Calculated properties

We ran MACE-MPA-0 (machine-learned potential) on the point defect V_{Ir}⁰ in SrIrCuO5 [C2/c] (relative to the pure elements, supercell of 32 atoms) (remark: doubtful: the cell, or its vacuum, may be too small for this result) and found that its E_form is 5.27 eV.
We ran GGA-PBEsol on the point defect V_{Zn}⁰ (14-fold site) in Rh2AgZn3 [Cmmm] (relative to the pure elements, supercell of 24 atoms) and found that its E_form is 2.40 eV.
When the (311) surface of RhIn2 [Fm-3m] (11.4 Å thick film) is calculated with LDA (remark: doubtful), the near-Fermi-level density of states (DOS, window half-width ≈ 0.2 eV) is 0.560 states/eV per atom.
We ran r²SCAN+rVV10 on Fe6Ga [R-3m] and found that its net spin moment is 2.18 μB/atom.
We ran r²SCAN on the (100) surface of SrCo2Ga2 [I4/mmm] (6.2 Å film) and found that its net spin moment is 0.53 μB/atom.
We ran r²SCAN+SOC on HfTi2Ge2 [P4/mbm] and found that its near-Fermi-level density of states (DOS, window half-width ≈ 0.2 eV) is 0.709 states/eV per atom.
When the (100) surface of TiGeO4 [I-4m2] (5.6 Å thick film) is calculated with HSE, the calculated minimum direct energy gap is 4.009 eV.
When the (010) surface of CaPtSi [P21/c] (5.7 Å film) is calculated with GGA-PBEsol, the workfunction is 3.59 eV.